Simulation summary

compound	symmetry	functional	result
Pt3Ru4	Pnma	r²SCAN	E_f 0.0 eV/atom
Al2Cd2LiNaF12	I41/acd	HSE	calculated smallest direct gap 7.09 eV